Calculated properties

[r2SCAN] monoclinic LiAlSiS4 (#7): depth of absorption at 30.4 nm by TDDFT = 398.0 nm, depth of absorption at 58.4 nm by TDDFT = 22.5 nm, reflectance at 30.4 nm by TDDFT = 0.19 %, reflectance at 58.4 nm by TDDFT = 8.1 %, depth of absorption at 30.4 nm over that at 58.4 nm = 17.7